Simulation summary

[PBE] SnBi2SeS2 (No. 71): avg. distance from S to its 6 NNs = 2.975 Å
[r2SCAN] Pb3Sn2Se3S2 (No. 8): avg. distance from S to its 6 NNs = 3.009 Å, avg. distance from Se to its 6 NNs = 3.065 Å
[PBEsol] Mg3ZnS2O2 (No. 65): avg. distance from S to its 6 NNs = 2.398 Å